Simulation summary

DFT (r2SCAN) gives BeZnGa2As2Te2 in P2221 a calculated least direct gap of 1.46 eV.